DFT results

Task: estimate the r2SCAN+rVV10 result for a lone molybdenum (Mo) atom on free-standing pristine monolayer 1H-MoS₂, lattice stretched 4% in both in-plane directions (at its deepest site).
Answer: Mo magnetic moment (Hirshfeld) 0.00 μB and net spin moment 0 μB

Q: What does r2SCAN+rVV10 give for a single Mo atom on free-standing graphene with an N-doped divacancy (4 rim C atoms replaced by N) (at the transition state for passing through) (remark: the spin state depends on the k-mesh)?
A: The Mo magnetic moment (Hirshfeld) is 3.06 μB and the net spin moment is 3.99 μB.

Q: What does r2SCAN+rVV10 give for single molybdenum adatom on suspended monolayer GaSe without defects (at the transition state for passing through) (remark: the spin state depends on the k-mesh; the top is a crossing of two electronic states)?
A: The Mo magnetic moment (Hirshfeld) is 3.87 μB and the net spin moment is 4 μB.